Computed values

Compound & Space group & Functional & Remark & E$_{mix}$ (ref. Be$_{2}$Zn$_{4}$S$_{2}$TeSe$_{3}$ and Cd$_{2}$Zn$_{4}$S$_{2}$TeSe$_{3}$, both C2) [meV atom⁻¹] \\
\hline
BeCdZn4S2TeSe3 & P1 & revPBE0 & doubtful: it includes the strain energy of another functional's geometry & -8.049 \\